Q: What does PBEsol+SOC give for FeIr4Ru [P2/m, No. 10]?
A: The theoretical band gap is 0.00 eV.

Task: estimate the PBEsol result for Mg8O2S3SeTe2 [Pmm2, No. 25].
Answer: theoretical band gap 0.00 eV

Task: estimate the HSE06+D3(BJ) result for C4O6 [P21/c, No. 14].
Answer: theoretical band gap 4.94 eV

Q: What does HSE06 give for GeSn8C [Cm]?
A: The theoretical band gap is 0.00 eV.

Q: What does AM05 give for Ag5Al4 [P-1, No. 2] (-0.75% strain applied along the [001] axis)?
A: The theoretical band gap is 0.00 eV.

Q: What does SCAN+rVV10 give for Cu4Ge3Sr [P4/mmm, No. 123]?
A: The theoretical band gap is 0.00 eV.

Q: What does DD-PBE0 give for ordered BaS0.5Te0.5 [P4/nmm, No. 129]?
A: The theoretical band gap is 2.83 eV.

Q: What does vdW-DF give for ordered Cd0.4Hg0.6S [R3m, No. 160]?
A: The theoretical band gap is 0.22 eV.

Task: estimate the LDA result for HfGeO4 [I41/a] (+6.75% shear strain between [110] and [001]).
Answer: theoretical band gap 4.14 eV

Task: estimate the MS2 result for AuIr2Lu2Mg3Y [Amm2, No. 38].
Answer: theoretical band gap 0.00 eV

Task: estimate the r2SCAN-L result for Ag3S8Sc3V [R-3m, No. 166].
Answer: theoretical band gap 0.00 eV

Q: What does HSE06 give for CaNPSr2 [Imma, No. 74] (constrained to the Sr2CaNAs lattice)?
A: The theoretical band gap is 1.30 eV.